{"compound": "ThFe4Al8", "space_group": "I4/mmm", "method": "DFT-PBEsol", "net spin moment [μB per atom]": 0.39}
{"compound": "Ta2NbN3", "space_group": "Pmm2", "system": "+3% uniaxial strain along [010]", "method": "DFT-PBEsol", "cell volume per atom [Å³/atom]": 11.4}